Calculated properties

orthorhombic TaYN2O (Pnma), (001)-oriented surface, 11.0 Å slab by HSE06 hybrid DFT → surface energy 1.70 J/m²